DFT results

* TiFeNiSi2 (titanium iron nickel silicide) (space group I-4m2): optPBE-vdW theoretical energy band gap 0.00 eV
* SnGe (space group F-43m), +1.5% biaxial strain in the (001) plane: TM theoretical energy band gap 0.00 eV